r2SCAN+rVV10 gives GaN(0001) with a 3:4 F:top-layer Ga ratio, after substitution of 2.9 N nm⁻² by 3 F apiece (1.05 nm² cell) (remark: a rebuilt layer, which a real surface needn't reach; from a provisional projection; the polar slab has an unscreened field) a bond-averaged F–Ga ICOHP for added F with 2-fold Ga coordination and at least one bonded Ga more than 0.6 Å above it of -4.30 eV and an avg. F-Ga ICOBI bond order (added F bonded to 2 Ga, ≥1 of them over 0.6 Å above it) of 0.37.